Calculated properties

According to GW (G0W0@r2SCAN), CaWS₄ in I4₁/a has a computed smallest direct gap of 2.166 eV and a median energy of the optical transitions of 5.400 eV.
At the HSE06 level, Mg3SnSi2O8 in C2/m (-2% biaxial strain in the (100) plane) shows a computed smallest direct gap of 3.408 eV, an energy relative to the unstrained cell of 6.045 meV/atom and a mean in-plane stress, positive in tension of -3.856 GPa.
According to HSE06+D3(BJ), Ca₂Al₂S₂Se₃ in P3̄m1 has a computed smallest direct gap of 2.153 eV and a hole mass (harmonic mean over directions) of 0.637 m_e.
At the HSE06 level, HgZn3Se2Te2 in R3m shows a computed smallest direct gap of 0.459 eV.